Within PBEsol, the (001) surface of CaPtGa2 (space group Cmcm) (10.4 Å film) is found to have a DOS near EF (about ±0.2 eV) of 0.455 states/eV per atom.
The (100) surface of AgCuTl2Cl6 (space group I4/mmm) (10.3 Å film) was studied in LDA, where its DOS near EF (about ±0.2 eV) equals 0.160 states/eV per atom.
Within HSE06, TiAgIn (space group #194) is found to have a DOS near EF (about ±0.2 eV) of 0.630 states/eV per atom.
The (001) face of SrMg₂Rh (space group #63) (film thickness 8.0 Å) was studied in SOGGA, where its DOS near EF (about ±0.2 eV) equals 0.564 states/eV per atom.
Within PBEsol, a (100)-oriented film of Pt₄Ni₅ (thickness ≈ 8 Å, indexed as {110} in the underlying cubic cell, Fe substituted for the outermost Ni) is found to have a DOS near EF (about ±0.2 eV) of 1.139 states/eV per atom, a spin polarization near EF of -45.04 % and a max. atomic spin moment ms of 3.083 Bohr magnetons.
Within HSE06, Y2CuAl3 (space group Cm) is found to have a DOS near EF (about ±0.2 eV) of 0.521 states/eV per atom.
Within HSE06, the (110) face of FePt₄Pd (space group #123) (film thickness 3.9 Å) is found to have a DOS near EF (about ±0.2 eV) of 0.501 states/eV per atom, a spin polarization near EF of -32.16 % and a max. atomic spin moment ms of 3.780 Bohr magnetons.
The (101̄0) face of Zr₃RhNi₂Ga₃ (space group #189) (film thickness 6.0 Å) was studied in r2SCAN, where its DOS near EF (about ±0.2 eV) equals 1.101 states/eV per atom.
Within HSE06, BaZnAlSi₂ (space group #119) is found to have a DOS near EF (about ±0.2 eV) of 0.333 states/eV per atom.
Within v2-sregTM, Pt2In3 (space group P-3m1) is found to have a DOS near EF (about ±0.2 eV) of 0.236 states/eV per atom.
The (110) surface of In2PSb (space group Amm2) (9.1 Å film) was studied in PBEsol, where its DOS near EF (about ±0.2 eV) equals 0.289 states/eV per atom.
Within r2SCAN-L, a (100)-oriented film of Sc₅GeS₅ (thickness ≈ 11 Å, indices referred to the ordered cell, Y substituted for the outermost Sc) is found to have a DOS near EF (about ±0.2 eV) of 0.314 states/eV per atom.